First-principles data

1. Ru₂Rh (P6̄m2): DFT (PBEsol) formation energy 0.00 eV/atom
2. ilmenite-type MgGeO₃ (R3̄): optPBE-vdW formation energy -2.34 eV/atom; vs measured: MgGeO3 (phase not stated): formation enthalpy -1208.3 kJ/mol (298 K)
3. AgCu (Pm3̄m): RPA@r2SCAN formation energy 0.10 eV/atom
4. CaCdZn₃Se₅ (Imm2): DFT (PBEsol) formation energy -0.82 eV/atom
5. BaMoRuAs₂ (I4̄m2): r2SCAN meta-GGA formation energy -0.63 eV/atom
6. LuPtP (P-6m2): r2SCAN meta-GGA formation energy -1.43 eV/atom
7. In₂GaN₂As (P3m1): DFT (PBEsol) formation energy 0.10 eV/atom
8. Cu2PbTe3 (Imm2): DFT-LDA (remark: doubtful: it includes the strain energy of another functional's geometry) formation energy -0.03 eV/atom
9. Pb₂Zn₂S₃Te (R3m): DFT-LDA formation energy -0.48 eV/atom
10. ZrSSe (P3m1): DFT-LDA formation energy -1.54 eV/atom
11. Sc₃GaAl₂N₆ (P3m1): HSE06 hybrid DFT formation energy -1.41 eV/atom
12. TiTaWAl (F4̄3m): r2SCAN meta-GGA formation energy -0.22 eV/atom
13. Cd4HgSTe4 (R3m): BLYP+D3(BJ) (remark: doubtful: it includes the strain energy of another functional's geometry) formation energy -0.32 eV/atom
14. AgCuMgSiSe4 (I-4): AM05 formation energy -0.49 eV/atom
15. AuHg₂BSe₄ (I4̄): TM formation energy 0.01 eV/atom
16. SrCu₂In₂ (I4/mmm): BLYP formation energy -0.21 eV/atom
17. LaCu₄In₂ (I4/mmm): PET-MAD-S 1.6 (machine-learned potential) formation energy -0.22 eV/atom
18. ScNi₂In (Fm3̄m): RPA@r2SCAN formation energy -0.47 eV/atom
19. HfRuTe (F-43m): r2SCAN meta-GGA formation energy -0.73 eV/atom
20. Al₃SeS (P2/m): r2SCAN meta-GGA formation energy -0.38 eV/atom
21. La₂Zr₂BiPb (Imma): PET-MAD-S 1.6 (machine-learned potential) formation energy -0.65 eV/atom
22. Ba₂CuAgO₈ (P1): MS0 formation energy -1.20 eV/atom
23. Ba₂AlSi₃ (Imm2): BEEF-vdW formation energy -0.30 eV/atom
24. AgAl2O3Br (Cm): HSE06 hybrid DFT formation energy -2.09 eV/atom